Calculated properties

reconstruction of clean monoclinic HfO₂(001) in which 2 F were then put in place of O at 0.9 per nm², recoil ejection of HfF from the surface, outward-normal kick to the whole HfF group incl. shared ligands, 5 Hf-O and 1 F-Hf bonds to the surface, Hf 1.20 Å below the highest atom, 1.06 nm² cell, 0 K by DFT (r2SCAN) => mean Hf–O anchoring bond length, pre-kick 2.09 Å, F–Hf bond length to the surface before the recoil 2.06 Å, d(Hf-F) within the group, prior to the kick 2.28 Å, summed Bader atomic charges of the moiety before the momentum kick 1.84 e, initial Bader charge of the Hf recoil atom 2.61 e, avg. Bader charge (bonded Hf neighbors, pre-kick) 2.60 e